When the gas-phase dissociative ionization e⁻ + Ti(CH2tBu)Cl3 → Ti(CH2tBu)Cl2 + Cl⁺ + 2 e⁻ is calculated with r²SCAN-D4//ωB97X-D3(BJ) (remark: not checked against measurements), the reaction threshold energy from thermochemistry at 0 K is 17.56 eV.

We ran ωB97M-V//ωB97X-D3(BJ) on the gas-phase dissociative electron attachment e⁻ + InCl2(iPr-amd) → InCl(iPr-amd) + Cl⁻ (iPr-amd: N,N'-diisopropylacetamidinato) (remark: not checked against measurements) and found that its reaction threshold energy from thermochemistry at 0 K is 0.53 eV.

When the gas-phase dissociative electron attachment e⁻ + ScPhCl2 → ScCl2 + Ph⁻ is calculated with CCSD(T)//ωB97X-D3(BJ) (remark: not checked against measurements), the reaction threshold energy from thermochemistry at 0 K is 2.78 eV.

We ran r²SCAN-D4//ωB97X-D3(BJ) on the gas-phase dissociative ionization e⁻ + PtMe3(NH2) → PtMe3⁺ + NH2 + 2 e⁻ (remark: not checked against measurements) and found that its reaction threshold energy from thermochemistry at 0 K is 8.97 eV.

We ran CCSD(T)//ωB97X-D3(BJ) on the gas-phase dissociative electron attachment e⁻ + TaCl4(SMe) → TaCl4⁻ + SMe (remark: not checked against measurements; a ground state's spin is unsure) and found that its reaction threshold energy from thermochemistry at 0 K is 0.97 eV.

We ran ωB97M-V//ωB97X-D3(BJ) on the gas-phase dissociative ionization e⁻ + Ni(dmae)2 → Ni(dmae)⁺ + dmae + 2 e⁻ (dmae: 2-dimethylaminoethoxo) (remark: not checked against measurements) and found that its reaction threshold energy from thermochemistry at 0 K is 10.93 eV.

We ran PBE0-D3(BJ)//ωB97X-D3(BJ) on the gas-phase ion-pair formation e⁻ + W(NtBu)(NMe2) → W(NtBu)⁻ + NMe2⁺ (rearranged) + e⁻ (remark: not checked against measurements; a ground state's spin is unsure) and found that its reaction threshold energy from thermochemistry at 0 K is 8.85 eV.

When the gas-phase dissociative electron attachment e⁻ + MgCp(NEt2) → Mg(NEt2)⁻ + Cp is calculated with B2GP-PLYP-D3(BJ)//ωB97X-D3(BJ) (remark: not checked against measurements), the reaction threshold energy from thermochemistry at 0 K is 2.68 eV.

We ran CCSD(T)//ωB97X-D3(BJ) on the gas-phase dissociative ionization e⁻ + TeCl(NiPr2) → TeCl⁺ + NiPr2 + 2 e⁻ (remark: not checked against measurements) and found that its reaction threshold energy from thermochemistry at 0 K is 10.90 eV.

When the gas-phase dissociative ionization e⁻ + BMe2(Me-amd) → BMe(Me-amd)⁺ + CH3 + 2 e⁻ (Me-amd: N,N'-dimethylacetamidinato) is calculated with ωB97M-V//ωB97X-D3(BJ) (remark: not checked against measurements), the reaction threshold energy from thermochemistry at 0 K is 8.44 eV.

We ran ωB97M-V//ωB97X-D3(BJ) on the gas-phase dissociative electron attachment e⁻ + Sn(Me-amd)2 → Sn(Me-amd) + Me-amd⁻ (Me-amd: N,N'-dimethylacetamidinato) (remark: not checked against measurements) and found that its reaction threshold energy from thermochemistry at 0 K is 1.43 eV.

We ran ωB97M-V//ωB97X-D3(BJ) on the gas-phase dissociative ionization e⁻ + Hf(NMe2)2(OH)2 → Hf(NMe2)(OH)2 + NMe2⁺ (rearranged) + 2 e⁻ (remark: not checked against measurements) and found that its reaction threshold energy from thermochemistry at 0 K is 9.74 eV.

When the gas-phase dissociative electron attachment e⁻ + MoO2Cl(NMe2) → MoOCl(NMe2)⁻ + O is calculated with CCSD(T)//ωB97X-D3(BJ) (remark: not checked against measurements; some of this molecule's thresholds have a large triples correction), the reaction threshold energy from thermochemistry at 0 K is 5.26 eV.

We ran PBE0-D3(BJ)//ωB97X-D3(BJ) on the gas-phase ion-pair formation e⁻ + Cu(acac)(NMe3) → Cu(NMe3)⁺ + acac⁻ + e⁻ (acac: acetylacetonato) (remark: not checked against measurements) and found that its reaction threshold energy from thermochemistry at 0 K is 6.87 eV.

When the gas-phase dissociative ionization e⁻ + Co(NH2)(iPr-amd) → Co(NH2)⁺ + iPr-amd + 2 e⁻ (iPr-amd: N,N'-diisopropylacetamidinato) is calculated with B2GP-PLYP-D3(BJ)//ωB97X-D3(BJ) (remark: not checked against measurements), the reaction threshold energy from thermochemistry at 0 K is 11.49 eV.

We ran B2GP-PLYP-D3(BJ)//ωB97X-D3(BJ) on the gas-phase dissociative ionization e⁻ + Cu(OH)(iPr-amd) → Cu(iPr-amd) + OH⁺ + 2 e⁻ (iPr-amd: N,N'-diisopropylacetamidinato) (remark: not checked against measurements; the double hybrid and the other functionals disagree) and found that its reaction threshold energy from thermochemistry at 0 K is 15.54 eV.

When the gas-phase dissociative electron attachment e⁻ + GeMe3(dmp) → GeMe3 + dmp⁻ (dmp: 3-dimethylaminopropyl) is calculated with PBE0-D3(BJ)//ωB97X-D3(BJ) (remark: not checked against measurements), the reaction threshold energy from thermochemistry at 0 K is 3.31 eV.

We ran B2GP-PLYP-D3(BJ)//ωB97X-D3(BJ) on the gas-phase dissociative electron attachment e⁻ + NbPhCl4 → NbPhCl3 + Cl⁻ (remark: not checked against measurements) and found that its reaction threshold energy from thermochemistry at 0 K is -0.28 eV.

We ran r²SCAN-D4//ωB97X-D3(BJ) on the gas-phase dissociative electron attachment e⁻ + RuH(iPr-amd)(CO)2 → RuH(CO)2⁻ + iPr-amd (iPr-amd: N,N'-diisopropylacetamidinato) (remark: not checked against measurements) and found that its reaction threshold energy from thermochemistry at 0 K is 2.39 eV.

When the gas-phase dissociative ionization e⁻ + Ru(CO)(tBu-dad) → Ru(tBu-dad) + CO⁺ + 2 e⁻ (tBu-dad: 1,4-di-tert-butyl-1,4-diazabutadiene) is calculated with ωB97M-V//ωB97X-D3(BJ) (remark: not checked against measurements; a ground state's spin is unsure), the reaction threshold energy from thermochemistry at 0 K is 16.26 eV.

When the gas-phase ion-pair formation e⁻ + SbH(tBu)2 → Sb(tBu)2⁺ + H⁻ + e⁻ is calculated with CCSD(T)//ωB97X-D3(BJ) (remark: not checked against measurements), the reaction threshold energy from thermochemistry at 0 K is 9.16 eV.

We ran r²SCAN-D4//ωB97X-D3(BJ) on the gas-phase dissociative electron attachment e⁻ + Ru(CO)3(NCMe) → Ru(CO)2(NCMe)⁻ + CO (NCMe: acetonitrile) (remark: not checked against measurements) and found that its reaction threshold energy from thermochemistry at 0 K is 0.24 eV.

We ran r²SCAN-D4//ωB97X-D3(BJ) on the gas-phase dissociative electron attachment e⁻ + SeH(OSiMe3) → SeH + OSiMe3⁻ (remark: not checked against measurements) and found that its reaction threshold energy from thermochemistry at 0 K is -0.26 eV.

We ran r²SCAN-D4//ωB97X-D3(BJ) on the gas-phase dissociative electron attachment e⁻ + PtF(acac) → Pt(acac)⁻ + F (acac: acetylacetonato) (remark: not checked against measurements) and found that its reaction threshold energy from thermochemistry at 0 K is 3.34 eV.

We ran PBE0-D3(BJ)//ωB97X-D3(BJ) on the gas-phase dissociative electron attachment e⁻ + IrCp(NCMe) → Ir(NCMe) + Cp⁻ (NCMe: acetonitrile) (remark: not checked against measurements) and found that its reaction threshold energy from thermochemistry at 0 K is 3.01 eV.

We ran B2GP-PLYP-D3(BJ)//ωB97X-D3(BJ) on the gas-phase dissociative electron attachment e⁻ + WOCl4(NCMe) → WCl4(NCMe)⁻ (rearranged) + O (NCMe: acetonitrile) (remark: not checked against measurements) and found that its reaction threshold energy from thermochemistry at 0 K is 3.83 eV.

When the gas-phase dissociative ionization e⁻ + Ti(MeCp)H3 → Ti(MeCp)H2⁺ (rearranged) + H + 2 e⁻ is calculated with r²SCAN-D4//ωB97X-D3(BJ) (remark: not checked against measurements), the reaction threshold energy from thermochemistry at 0 K is 8.76 eV.

We ran PBE0-D3(BJ)//ωB97X-D3(BJ) on the gas-phase dissociative ionization e⁻ + NbCl4(OtBu) → NbCl4⁺ + OtBu + 2 e⁻ (remark: not checked against measurements) and found that its reaction threshold energy from thermochemistry at 0 K is 11.11 eV.

When the gas-phase dissociative electron attachment e⁻ + MgH(NEt2) → Mg(NEt2) + H⁻ is calculated with r²SCAN-D4//ωB97X-D3(BJ) (remark: not checked against measurements), the reaction threshold energy from thermochemistry at 0 K is 2.20 eV.

When the gas-phase dissociative electron attachment e⁻ + SbMe2(OiPr) → SbMe(OiPr)⁻ + CH3 is calculated with r²SCAN-D4//ωB97X-D3(BJ) (remark: not checked against measurements), the reaction threshold energy from thermochemistry at 0 K is 1.37 eV.

When the gas-phase ion-pair formation e⁻ + AlCl2(iPr-amd) → AlCl2⁻ + iPr-amd⁺ (rearranged) + e⁻ (iPr-amd: N,N'-diisopropylacetamidinato) is calculated with PBE0-D3(BJ)//ωB97X-D3(BJ) (remark: not checked against measurements), the reaction threshold energy from thermochemistry at 0 K is 8.65 eV.

We ran ωB97M-V//ωB97X-D3(BJ) on the gas-phase dissociative ionization e⁻ + VCpF → VF⁺ + Cp + 2 e⁻ (remark: not checked against measurements; unsure, as CCSD(T) disagrees) and found that its reaction threshold energy from thermochemistry at 0 K is 11.87 eV.